First-principles data

Formula, Space group, System, Theory, Remark, Result
Ni2AuIn3, "Cmmm, #65", -, r²SCAN, -, bulk resistivity at room temperature 12.5 μΩ·cm
YCu4Al, "F-43m, #216", in the unit cell of ScCu4Al, MS2, -, "near-Fermi-level density of states (DOS, window half-width ≈ 0.2 eV) 0.139 states/eV per atom"
Al2B5N6P, "R3m, #160", ε_biax = -1.5% in the (0001) plane, GFN1-xTB (tight binding), -, "near-Fermi-level density of states (DOS, window half-width ≈ 0.4 eV) 0.084 states/eV per atom; elastic strain energy 2.472 meV/atom; average of the two in-plane principal stresses (tension taken as positive) -2.753 GPa"
In3Li, "Pm-3m, #221", in the unit cell of In3Ga, HSE, -, theoretical bandgap 0.00 eV
Pb4SSeTe2, "R-3m, #166", -, PET-MAD-S 1.6 (machine-learned potential), -, B_0 45 GPa
NaLiS, "P4/nmm, #129", -, GGA-PBEsol, -, c33 65.84 GPa; c44 25.04 GPa; Poisson's ratio from the Hill-averaged bulk and shear moduli 0.226; polycrystalline longitudinal elastic wave velocity v_l 5.965 km s⁻¹; transverse elastic wave velocity in the polycrystal 3.548 km s⁻¹; Debye temperature Θ_D from the average sound velocity 452.8 K
In2Al2AsBi3, "P-4m2, #115", -, r²SCAN, -, formation energy -0.11 eV/atom
CrAl, "Cmcm, #63", -, GGA-PBEsol, -, formation energy 0.13 eV/atom
L12 Ag3In, -, applied [001]–[110] shear of +3.38%, PET-MAD-S 1.6 (machine-learned potential), without LO-TO splitting, highest-frequency Γ mode without LO–TO splitting 148 cm-1
BaPt2Au4, "I4/mmm, #139", -, r²SCAN, -, formation energy -0.37 eV/atom
Sr2ZnBi2, "Cmc21, #36", -, r2SCAN+SOC, -, formation energy -0.82 eV/atom
Mg3Cu2In, "P4/mmm, #123", -, r²SCAN, -, phonon-induced electrical resistivity parallel to the basal plane at room temperature 5.434 μΩ·cm; phonon-induced electrical resistivity in the c direction at room temperature 7.125 μΩ·cm; EPC constant λ 0.323; mean free path l_e of conduction electrons at room temperature 17.24 nm
Ta4N3, "I4/mmm, #139", -, r²SCAN, -, length of lattice vector a 4.381 Å; cell length c 8.577 Å; crystal density 15.45 g/cm^3; mean nearest-neighbour (NN) spacing 2.166 Å; shortest Ta–X distance (X in the first shell) 2.144 Å; longest Ta bond length in the first coordination shell 2.300 Å
NiPt5Fe2, I4/mmm, -2.4% biaxial strain in the (001) plane, GGA-PBEsol, without LO-TO splitting, highest-frequency Γ mode without LO–TO splitting 244 cm-1
InAu2AsS4, "P1, #1", at p = 4 GPa, r²SCAN, without LO-TO splitting, highest-frequency Γ mode without LO–TO splitting 375 cm-1
HfTaGa, "Ima2, #46", -, HSE, -, "near-Fermi-level density of states (DOS, window half-width ≈ 0.2 eV) 0.289 states/eV per atom"